At the the study of doping limits (r2SCAN+rVV10, against HSE06's band edges) level, In2TeS (space group R3m, #160) shows a p-type doping limit relative to the valence band maximum of -0.23 eV. According to r2SCAN+D4, YAgThTe4 (space group P2/m, #10) has a formation energy of -1.20 eV/atom. At the r2SCAN level, Cu at an interstitial site in Na7Bi2Nb5O21 (space group R3, #146) shows an E_bind (single Cu interstitial) of -0.73 eV, an effective volume of one added copper atom of 28.6 Å3 and a M_tot(host cell + one Cu atom) − M_tot(host cell) of 1 μB. According to r2SCAN, Na3Al2V3O12 (space group Ia-3d) has an atomic volume of 11.1 Å3/atom. At the r2SCAN+rVV10 level, CdInF3 (space group P4/nmm) shows an atomic volume of 15.1 Å3/atom. At the HSE06+TS (on r2SCAN+rVV10's structures) level, TaS3 (space group P21/m) (scheme: MBD-FI, parts: layers) shows an exfoliation energy from HSE06 with the Tkatchenko–Scheffler correction of 32.9 meV/Å^2. At the r2SCAN+rVV10 level, NbSe (space group I41md, #109) shows a net magnetization of 0.00 μ_B/atom. According to r2SCAN, IrSiS (space group P21/c, #14) has a calculated band gap of 1.30 eV.